First-principles data

According to PBE+SOC, rock-salt ScS [Fm-3m] has a N(E) within ~0.2 eV of EF of 0.534 states/eV per atom and a mean Fermi speed of 7.199 10⁵ m/s.
At the DFT-LDA level, IrCuAl2 [P4/mmm] shows a N(E) within ~0.2 eV of EF of 0.260 states/eV per atom, a mean Fermi speed of 7.341 10⁵ m/s, a GH of 85.16 GPa, a Hill Young's modulus EH of 222.6 GPa, an elastic modulus C11 of 280.5 GPa and an elastic modulus C12 of 143.0 GPa.
According to DFT (PBEsol), TaW7 [Pm-3, cubic] has a bulk modulus B of 301 GPa.
At the DFT (PBEsol) level, ScInN2 [P3m1, trigonal] shows a polarization-averaged long-wavelength refractive index of 2.632.